First-principles data

| Compound | System | Functional | Remark | Result |
|---|---|---|---|---|
| a free-standing (011) film of 8 cation layers cut from polar orthorhombic (Pca21) Hf0.5Zr0.5O2 | polar axis c, Hf and Zr in alternate planes, with 2 × (OH⁻ added on the positive face and H⁺ added on the negative face) per 37 Å² cell | r2SCAN+rVV10 | not checked against measurements | average bond length in cation layer 7 from the positive polar surface 2.134 Å; average bond length in cation layer 8 from the positive polar surface 2.064 Å |
| free-standing (101) slab of polar orthorhombic (Pca21) HfO2 with 12 cation layers | P ∥ c, 3 H2O(ads) per face and 1 H⁺ transferred (+ face → − face) per 36 Å² cell | r2SCAN+rVV10 | not checked against measurements | average bond length in cation layer 7 from the positive polar surface 2.131 Å; average bond length in cation layer 8 from the positive polar surface 2.131 Å; average bond length in cation layer 9 from the positive polar surface 2.131 Å; average bond length in cation layer 10 from the positive polar surface 2.131 Å; average bond length in cation layer 11 from the positive polar surface 2.133 Å; average bond length in cation layer 12 from the positive polar surface 2.111 Å |
| free-standing (101) slab of polar orthorhombic (Pca21) ZrO2 with 7 cation layers | polar axis along c, clean surfaces | r2SCAN+rVV10 | not checked against measurements; it may have no barrier to the lower form; only metastable | average bond length in cation layer 7 from the positive polar surface 2.073 Å |